- Sc4As3S in Cmmm: r²SCAN+SOC volume 19.8 Å³/atom
- Dy2ScInO in P4/mmm: SevenNet-l3i5 (machine-learned potential) minimum optical phonon frequency ω_min at the Γ point (imaginary modes negative) 43.90 cm^-1
- TaNb2Au6Al3 in Cmmm: DFT (PBEsol) minimum optical phonon frequency ω_min at the Γ point (imaginary modes negative) 64.75 cm^-1
- RbLi2InBrCl5 in P1: DFT (PBEsol) electron effective mass 0.74 m0